Simulation summary

compound	case	functional	result
the third transition state in the aqueous cleavage of the Si-O bond of Si(OH)3-OSi(OH)3 (a cluster model of SiO2) by H2SO4	3 further explicit waters, etchant at 1 mol/L, its parts already together, associative path; at this point: Si-O breaks	B3LYP-D4/C-PCM	length of the Si–O bond to the leaving group 2.241 Å; magnitude of the imaginary frequency ν‡ 86 1/cm
the third transition state in the aqueous cleavage of the Si-O bond of Si(OH)3-OAl(OH)2(H2O) (a cluster model of a silicate of Al) by acid hydrolysis with H3O⁺	3 further explicit waters, etchant at 1 mol/L, associative path; at this point: Si-O breaks	B3LYP-D4/C-PCM	length of the Si–O bond to the leaving group 2.331 Å; magnitude of the imaginary frequency ν‡ 136 1/cm
second intermediate in the aqueous cleavage of the Si-O bond of SiF3-OPO(OH)2 (a cluster model of phosphosilicate glass) by acid hydrolysis with H3O⁺	3 further explicit waters, etchant at 1 mol/L, associative path; at this point: adduct	B3LYP-D4/C-PCM	length of the Si–O bond to the leaving group 1.803 Å
intermediate in the aqueous cleavage of the Si-O bond of Si(CH3)3-OSiH3 (a cluster model of a low-k organosilicate) by water (helped by H2SO4)	3 further explicit waters, etchant at 1 mol/L, its parts already together, associative path; at this point: adduct	B3LYP-D4/C-PCM	length of the Si–O bond to the leaving group 2.081 Å
third transition state in the aqueous cleavage of the Si-O bond of Si(OSiH3)F2-OSiH3 (a cluster model of SiO2) by HO2⁻ (keeping its O-O bond)	3 further explicit waters, etchant at 1 mol/L, associative path; at this point: 3 H transfers	B3LYP-D4/C-PCM	length of the Si–O bond to the leaving group 1.798 Å; magnitude of the imaginary frequency ν‡ 618 1/cm
second intermediate in the aqueous cleavage of the Si-O bond of Si(OH)3-OH by HF with acetic acid	3 further explicit waters, etchant at 1 mol/L, its parts already together, associative path; at this point: adduct	B3LYP-D4/C-PCM	length of the Si–O bond to the leaving group 1.670 Å; Si–F distance to the incoming group 1.708 Å; angle between the newly formed bond and the leaving-group bond 92 degrees
the fifth transition state in the aqueous cleavage of the Si-O bond of Si(NH2)2(OH)-OSiH3 (a cluster model of silicon oxynitride) by water (helped by H3PO4)	3 further explicit waters, etchant at 1 mol/L, associative path; at this point: Si-O breaks	B3LYP-D4/C-PCM	length of the Si–O bond to the leaving group 1.671 Å; magnitude of the imaginary frequency ν‡ 68 1/cm
aqueous Si(CH3)2(OSi(CH3)3)-OSi(CH3)3	before any attack on the bond shown by the dash	B3LYP-D4/C-PCM	length of the Si–O bond to the leaving group 1.647 Å
the second transition state in the aqueous cleavage of the Si-O bond of Si(OH)2-O in the ring Si(OH)2O(SiH2O) (a cluster model of strained SiO2) by acid hydrolysis with H3O⁺	3 further explicit waters, etchant at 1 mol/L, associative path; at this point: H transfer	B3LYP-D4/C-PCM	length of the Si–O bond to the leaving group 1.693 Å; magnitude of the imaginary frequency ν‡ 429 1/cm
second transition state in the aqueous cleavage of the Si-O bond of SiF-O at a corner of the cage Si4O6, whose other corners bear H (a cluster model of SiO2) by acid hydrolysis with H3O⁺	3 further explicit waters, etchant at 1 mol/L, associative path; at this point: Si-O forms and H transfer	B3LYP-D4/C-PCM	length of the Si–O bond to the leaving group 1.735 Å; magnitude of the imaginary frequency ν‡ 35 1/cm; Si···O distance for the bond being formed 3.052 Å; attack angle relative to the bond to the leaving group 87 degrees
the transition state of the gas-phase ligand exchange Cu(dmap)2 + Si2H6 → CuH(dmap) + CH3N(CH3)CH2CH(CH3)OSiH2SiH3	doublet path; dmap: 1-dimethylamino-2-propoxide	ωB97X-D3(BJ)	incipient Si–O bond distance 1.84 Å; forming-bond Si-O Mayer BO 0.60
the eighth transition state in the aqueous cleavage of the Si-O bond of Si(NH2)2(OH)-OSiH3 (a cluster model of silicon oxynitride) by water (helped by H3PO4)	3 further explicit waters, etchant at 1 mol/L, associative path; at this point: H transfer	B3LYP-D4/C-PCM	length of the Si–O bond to the leaving group 1.857 Å; magnitude of the imaginary frequency ν‡ 635 1/cm
intermediate in the aqueous cleavage of the Si-O bond of Si(OCH2CH3)3-OCH2CH3 by acid hydrolysis with H3O⁺	3 further explicit waters, etchant at 1 mol/L, associative path; at this point: adduct	B3LYP-D4/C-PCM	length of the Si–O bond to the leaving group 1.847 Å
first TS of Si-O cleavage (SiO2 cluster model Si(OH)3-OSi(OSiH3)3, etching species F⁻, aqueous)	3 further explicit waters, etchant at 1 mol/L, associative path; at this point: Si-F forms	B3LYP-D4/C-PCM	length of the Si–O bond to the leaving group 1.654 Å; magnitude of the imaginary frequency ν‡ 158 1/cm; Si···F distance for the bond being formed 2.155 Å; attack angle relative to the bond to the leaving group 82 degrees
the first transition state in the aqueous cleavage of the Si-O bond of SiF3-OAs(OH)2 (a cluster model of arsenic-doped oxide) by F⁻	3 further explicit waters, etchant at 1 mol/L, associative path; at this point: Si-F forms	B3LYP-D4/C-PCM	length of the Si–O bond to the leaving group 1.579 Å; magnitude of the imaginary frequency ν‡ 73 1/cm; Si···F distance for the bond being formed 2.609 Å; attack angle relative to the bond to the leaving group 83 degrees
third intermediate in the aqueous cleavage of the Si-O bond of SiF3-OSi(OH)3 (a cluster model of SiO2) by water (helped by H2SO4)	3 further explicit waters, etchant at 1 mol/L, its parts already together, associative path; at this point: adduct	B3LYP-D4/C-PCM	length of the Si–O bond to the leaving group 1.879 Å